Calculated properties

With r²SCAN, we obtain for Ta in Im3̄m (in shear on (001) along [100], other stresses relaxed) a d(Ta–Ta) (most elongated Ta–Ta bond, shear strain γ = 17.5%) of 3.042 Å, a d(Ta–Ta) (most elongated Ta–Ta bond, shear strain γ = 21%) of 3.083 Å, a d(Ta–Ta) (most elongated Ta–Ta bond, shear strain γ = 21.9%) of 3.094 Å and a d(Ta–Ta) (most elongated Ta–Ta bond, shear strain γ = 22.3%) of 3.100 Å.